Within r²SCAN, orthorhombic Gd$_2$HfO$_5$ [Pnma] is found to have a formation energy of -3.73 eV/atom.

Within r²SCAN, hexagonal Cu$_3$Ag [P6$_3$/mmc] is found to have a formation energy of 0.10 eV/atom.

Within r²SCAN+rVV10, herzenbergite (tin monosulfide) is found to have a formation energy of -0.51 eV/atom. Experimentally, it has a formation enthalpy of -100 kJ/mol, or -0.518 eV/atom (298 K).

Within r²SCAN+rVV10, PtRhTe3 [R-3m] is found to have a formation energy of -0.41 eV/atom.

Within r²SCAN+rVV10, monoclinic Sr$_4$PdBi$_2$Sb$_2$ [C2/m] is found to have a formation energy of -0.96 eV/atom.

Within r²SCAN, tetragonal Fr$_2$RaAm$_2$O$_7$ [I4/mmm] is found to have a formation energy of -2.48 eV/atom.

orthorhombic rubidium germanium iodide (RbGeI$_3$) [Pna2$_1$] was studied in r²SCAN+rVV10, where its formation energy equals -0.88 eV/atom.

Within r²SCAN+rVV10, monoclinic K$_2$LiPaS$_4$ [P2/m] is found to have a formation energy of -1.70 eV/atom.

Within r²SCAN+U, rhombohedral TlBe$_2$MoF$_8$ [R$\bar{3}$] is found to have a formation energy of -3.02 eV/atom.

Within r²SCAN+rVV10, monoclinic Ca$_2$(O$_2$)Cl$_2$ [C2/m] is found to have a formation energy of -2.49 eV/atom.

Within r²SCAN, tetragonal NbNi$_{14}$Al [P4/mmm] is found to have a formation energy of -0.14 eV/atom.

triclinic KC$_3$O$_5$N$_4$H [P$\bar{1}$] was studied in r²SCAN, where its formation energy equals -0.28 eV/atom.